First-principles data

## NaLiGe₂Cl₆ (R3, #146)
DFT-LDA results
remark: doubtful: it includes the strain energy of another functional's geometry
ΔEf: -1.36 eV per atom

## V₃Cr₃Ge₂ (Pmm2, #25)
LAK results
remark: doubtful: it includes the strain energy of another functional's geometry
ΔEf: -0.04 eV per atom

## K2SrSb2O7 (I4/mmm)
DFT-LDA results
remark: doubtful: it includes the strain energy of another functional's geometry
ΔEf: -2.12 eV per atom

## Hf2ZrGeO8 (I-42m)
SevenNet-0 (machine-learned potential) results
ΔEf: -3.05 eV per atom

## InSbSeTe₂ (R3̄m, #166), R3̄m configuration, 33% heteroatomic pairs
SOGGA11 results
remark: doubtful: it includes the strain energy of another functional's geometry
ΔEf: -0.21 eV per atom

## Co₂RuNiCu₃ (Amm2, #38)
vdW-DF2 results
remark: doubtful: it includes the strain energy of another functional's geometry
ΔEf: 0.25 eV per atom

## wurtzite-derived Mg₂PN₃
PET-MAD-S 1.6 (machine-learned potential) results
ΔEf: -1.16 eV per atom

## In₂Al₄P₅Sb (P3m1, #156)
PET-OMAD-S (machine-learned potential) results
ΔEf: -0.34 eV per atom

## Li6Si (R-3m)
RPA@r2SCAN results
ΔEf: -0.15 eV per atom

## TaVW₂C₃ (R3m, #160)
DFT (r2SCAN) results
ΔEf: -0.25 eV per atom

## Pb₄SSeTe₂ (I4/mmm, #139)
DFT (r2SCAN) results
ΔEf: -0.55 eV per atom

## CdSn2As2 (R-3m)
DFT (r2SCAN) results
ΔEf: -0.08 eV per atom